{"formula": "VW2N3", "sg": "Cm, monoclinic", "case": "same cell size and shape as TaW2N3", "xc": "TASK", "calculated energy gap [eV]": 0.00}
{"formula": "OsPdP", "sg": "F-43m, cubic", "case": "same cell size and shape as OsPdAs", "xc": "GGA-PBEsol", "calculated energy gap [eV]": 0.00}
{"formula": "Ba3ZnN2O", "sg": "P4/mmm, tetragonal", "xc": "LAK", "calculated energy gap [eV]": 0.73}
{"formula": "BaRu2S4O2", "sg": "C2, monoclinic", "xc": "GGA-PBEsol", "calculated energy gap [eV]": 0.00}
{"formula": "CoIr7", "sg": "Fm-3m", "xc": "HISS", "calculated energy gap [eV]": 0.00}
{"formula": "MgGaAlSe2Te2", "sg": "C2, monoclinic", "xc": "r²SCAN", "calculated energy gap [eV]": 2.03}
{"formula": "chalcopyrite CuInS2", "xc": "HSE", "calculated energy gap [eV]": 1.29, "measured": "band gap 1.55 eV (chalcopyrite, direct)"}
{"formula": "YZn2Ga2", "sg": "I4/mmm, tetragonal", "case": "under 1.5 GPa", "xc": "vdW-DF3-opt2", "calculated energy gap [eV]": 0.00}
{"formula": "TaIrPtAl", "sg": "R3m, rhombohedral", "case": "same cell size and shape as TaIrCoAl", "xc": "HISS", "calculated energy gap [eV]": 0.00}
{"formula": "Co5Pd", "sg": "P-3m1, trigonal", "xc": "WC", "calculated energy gap [eV]": 0.00}
{"formula": "RhNiAg4", "sg": "Pmmm, orthorhombic", "case": "same cell size and shape as RhPdAg4", "xc": "PBEsol+DMFT", "calculated energy gap [eV]": 0.00}
{"formula": "Zn4Te3Se", "sg": "P-43m, cubic", "xc": "r²SCAN", "calculated energy gap [eV]": 1.57}